According to transition-state theory on optB88-vdW//r2SCAN+rVV10, the reaction N-H* + Hf(NEtMe)4 → N-Hf(NEtMe)3* + HNEtMe (Hf(NEtMe)4 = tetrakis(ethylmethylamido)hafnium) on Si(100)-(2×1), with one NH2 and one H on each dimer, and every NH2 on the same side of the row (1.18 nm² cell, gas at 10 Pa) (remark: r2SCAN+rVV10 missed its lab check on sticking probabilities; crowded by its periodic images) has a log10 of the net rate per site in s⁻¹ at 150 °C, for this reaction in the absence of competing ones of 4.1, a log10 of the net rate per site in s⁻¹ at 250 °C, for this reaction in the absence of competing ones of 3.3, a log10 of the net rate per site in s⁻¹ at 350 °C, for this reaction in the absence of competing ones of 2.0 and a log10 of the net rate per site in s⁻¹ at 450 °C, for this reaction in the absence of competing ones of 1.0.